First-principles data

Task: estimate the r2SCAN result for monoclinic diboron trioxide (C2, #5).
Answer: formation energy from the elements -2.50 eV/atom
In the lab, B2O3 (phase not stated) shows a formation enthalpy of -1263 kJ/mol (298 K).

Task: estimate the r2SCAN result for orthorhombic CuEu2LiSb2 (Pmma, #51).
Answer: formation energy from the elements -0.95 eV/atom

Task: estimate the r2SCAN result for La2Cu9Al8 (R-3m).
Answer: average volume per atom 15.5 Å3/atom

Q: What does r2SCAN give for CaScAu2Si2 (P-6m2)?
A: The magnetic moment is 0.00 μ_B/atom.